Calculated properties

We ran DFT-PBEsol on tetragonal nickel indium arsenide Ni6InAs (#123) (biaxially strained by +1.2% in the (100) plane) and found that its lattice constant c is 7.285 Å, its D_calc is 9.489 g/cm3, its mean nearest-neighbour (NN) spacing is 2.490 Å, its minimum first-shell distance around In is 2.552 Å, its longest In bond length in the first coordination shell is 2.650 Å and its perpendicular strain ε_⊥ along the (100) normal is -1.484 %. We ran DFT-PBEsol on L12 NbRu3 (#221) and found that its average DOS within approximately ±0.2 eV of the Fermi level is 1.090 states/eV per atom and its average electron speed at the Fermi level is 4.977 10⁵ m/s.